Task: estimate the DFT-PBEsol result for CSi$_{7}$ [#115].
Answer: volume per atom 17.3 Å^3/atom

Task: estimate the DFT-PBEsol result for SrNi$_{2}$Si$_{2}$ [#139].
Answer: volume per atom 16.2 Å^3/atom

Task: estimate the DFT-PBEsol result for FeRuGa [P21/m].
Answer: volume per atom 12.6 Å^3/atom

Q: What does DFT-r2SCAN give for Na$_{3}$Mg$_{4}$Y [#123]?
A: The volume per atom is 28.3 Å^3/atom.

Q: What does DFT-PBEsol give for V$_{3}$Al$_{2}$ [#127] (pressurized to 10 GPa)?
A: The volume per atom is 13.3 Å^3/atom.

Q: What does GFN1-xTB (tight binding) give for Ga5NPAs3 [Cm]?
A: The volume per atom is 21.0 Å^3/atom.

Q: What does MACE-MPA-0 (machine-learned potential) give for HgPb$_{3}$Se$_{2}$Te$_{2}$ [#65]?
A: The volume per atom is 31.7 Å^3/atom.

Q: What does DFT-r2SCAN give for Sr3Pd3Ga2Sn [Amm2]?
A: The volume per atom is 23.5 Å^3/atom.

Q: What does SevenNet-0 (machine-learned potential) give for CaSb2RuO6 [R3] (-4.5% uniaxial strain along [0001])?
A: The volume per atom is 14.0 Å^3/atom.

Q: What does PET-OMat-S (machine-learned potential) give for KMn$_{4}$As$_{3}$ [#123] (remark: doubtful: it relaxed to a cell whose proportions differ from the given one's by over 8%)?
A: The volume per atom is 18.9 Å^3/atom.

Task: estimate the PET-OMAD-S (machine-learned potential) result for BeZn$_{3}$Te$_{3}$S [#160].
Answer: volume per atom 24.1 Å^3/atom

Q: What does DFT-PBEsol give for BaZn$_{2}$Si [#160]?
A: The volume per atom is 22.9 Å^3/atom.

Q: What does DFT-HSE06 give for Au5SnAs2 [Immm]?
A: The volume per atom is 19.9 Å^3/atom.

Q: What does DFT-r2SCAN give for InAl3P3Sb [Pmm2] (+1% uniaxial strain along [001])?
A: The volume per atom is 23.9 Å^3/atom.

Q: What does DFT-PBEsol give for MoRh$_{2}$Pt [#25] (under uniaxial strain of +1.5% in the [010] direction)?
A: The volume per atom is 14.3 Å^3/atom.

Q: What does DFT-PBEsol give for Sc$_{8}$AsP$_{3}$Te$_{4}$ [#166]?
A: The volume per atom is 21.3 Å^3/atom.